Task: estimate the r²SCAN result for Fe₂NiIr in Pmmm, No. 47.
Answer: DOS at EF with SOC 0.71 per eV per atom and E_coh with spin-orbit coupling 5.13 eV/atom

Q: What does r²SCAN give for BaPdAuGaSn in P4/nmm?
A: The DOS at EF with SOC is 0.50 per eV per atom.